Simulation summary

| Compound | Symmetry | Theory | Result |
|---|---|---|---|
| Ba1 Ge2 Ru2 | I4/mmm | DFT (PBEsol) | magnetic moment per atom 0.0 Bohr magnetons per atom |
| CrFeAl4 | P1 | r2SCAN meta-GGA | bulk elastic modulus 106 GPa |
| CuPN2 | I-42d | DD-r2SCANH with spin-orbit coupling | offset of the lowest direct gap above the band gap computed with DD-r²SCANH 0.28 eV |
| Mg9 Na7 Sr8 | P-3m1 | r2SCAN meta-GGA | fraction of the positive contribution to thermal expansion canceled by modes with negative Grüneisen parameters at 300 K (r2SCAN) 2 %; r2SCAN full-QHA average linear CTE at 300 K 29.5 10⁻⁶/K; adiabatic temperature change with pressure dT_ad/dP (300 K, r2SCAN) 21.4 K/GPa |